First-principles data

At the SCAN level, Cu2ZnSiSe2Te2 (space group No. 42) (uniaxial [001] strain of +2%, laterally clamped) shows a theoretical band gap of 0.29 eV. At the MACE-MPA-0 (machine-learned potential) level, Y2SiTe (space group I41/amd) shows an energy of formation of -1.10 eV/atom. At the GGA-PBEsol level, CsKIn2O2 (space group No. 8) shows a lowest optical phonon at the zone centre (negative if imaginary) of 54.73 cm⁻¹. According to PBEsol+DMFT, MgTiAu4 (space group Cmmm) has a largest lasting moment of a d shell in the paramagnet of 0.155 μB, a largest instantaneous moment of a d shell of 1.639 μB and a mass enhancement of the quasiparticles of 1.128. At the GGA-PBEsol level, CuIn2 (space group No. 225) shows a volume of 20.4 Å³/atom. According to GGA-PBEsol, NaCdIrH6 (space group No. 216) has a bulk modulus of 61 GPa. At the r²SCAN level, In3AlP3As (space group No. 38) (under biaxial strain of +2.4% in the (010) plane) (remark: doubtful) shows a static permittivity of 12.7. At the DFT-LDA level, Ra2Zn4AsP3 (space group No. 38) shows an energy of formation of -0.64 eV/atom. According to GGA-PBEsol, TaTiN2 (space group No. 157) has an energy of formation of -1.47 eV/atom. According to DD-PBE0, CsH2N (space group No. 8) (under biaxial strain of +1% in the (100) plane) has a theoretical smallest direct gap of 4.959 eV. At the DFT-LDA level, ScCu2 (space group No. 191) (remark: doubtful: it includes the strain energy of another functional's geometry) shows an energy of formation of -0.20 eV/atom. At the r²SCAN level, Ba2Y2Ag2S4TeSe (space group No. 38) (remark: doubtful: the cell and its end members may not have kept one structure) shows an energy of mixing from BaYAgS2Se and BaYAgS2Te in the Cmcm structure of 6.714 meV/atom.